DFT results

orthorhombic magnesium silicon nitride (space group Pna2<sub>1</sub>); DFT-r2SCAN; phonon contribution to the Helmholtz free energy (T = 50 K) 99 meV per atom; phonon contribution to the Helmholtz free energy (T = 100 K) 98 meV per atom; phonon contribution to the Helmholtz free energy (T = 200 K) 95 meV per atom; phonon contribution to the Helmholtz free energy (T = 298 K) 86 meV per atom; phonon contribution to the Helmholtz free energy (T = 600 K) 31 meV per atom; phonon contribution to the Helmholtz free energy (T = 1000 K) -94 meV per atom
pyrargyrite silver thioantimonite, mobile electrons; HSE06 + SOC; thermoelectric power (TEP) at 900 K with doping of 1e+18 per cubic centimetre -661 μV/K; thermoelectric power (TEP) at 900 K with doping of 1e+19 per cubic centimetre -463 μV/K; thermoelectric power (TEP) at 900 K with doping of 1e+20 per cubic centimetre -271 μV/K; thermoelectric power (TEP) at 900 K with doping of 1e+21 per cubic centimetre -106 μV/K
tetragonal AgAlGeO<sub>4</sub> (space group I-4); DFT-r2SCAN; average self-force constant of Ag 51 N/m; average self-force constant of Al 437 N/m; average self-force constant of Ge 606 N/m; average self-force constant of O 289 N/m
keatite (silicon dioxide); DFT-r2SCAN; NLO coefficient d<sub>powder</sub> 0.00 pm/V; maximum SHG coefficient d for parallel pump and harmonic polarizations 0.00 pm/V
monoclinic ordered Mg<sub>0.75</sub>Zn<sub>0.25</sub>O (space group Cm); DFT-r2SCAN; heat capacity per unit mass at constant volume and 298 K 0.730 J g⁻¹ K⁻¹
Sr3ZnNiO6 (space group R-3c), at 600 K; r²SCAN+U; a-axis phonon thermal conductivity κ<sub>ph</sub> 2.2 W/m-K; b-direction phonon thermal conductivity k<sub>ph</sub> 2.2 W/m-K; κ<sub>ph</sub> ∥ c 3.0 W/m-K
triclinic palladium indium fluoride (PdInF<sub>6</sub>) (space group P-1); DFT-r2SCAN; rms displacement u<sub>rms</sub> of F along [100] at T = 298 K 0.122 Å; r.m.s. amplitude of vibration of fluorine parallel to the b axis at 298 K 0.126 Å; rms displacement of F along c at 298 K 0.133 Å
orthorhombic Ag<sub>2</sub>SnTe<sub>2</sub>Se (space group Cmc2<sub>1</sub>); r²SCAN + SOC (remark: The undoped crystal's own electrons and holes change the coefficient by 10 μV/K or more up to 10¹⁹ per cm³ at 300 K, up to 10²⁰ at 600 K and up to 10²⁰ at 900 K, and the second set's often at heavier doping and lower temperature too. Those values, of which some even have their sign reversed, hang on the gap, and on giving electrons and holes the same relaxation time. r2SCAN usually makes a gap too narrow. HSE06 gives these bands a gap of 0.37 eV); S<sub>undoped</sub>(300 K) with DOS scattering -166 μV/K; S<sub>undoped</sub>(600 K) with DOS scattering -83 μV/K; S<sub>undoped</sub>(900 K) with DOS scattering -65 μV/K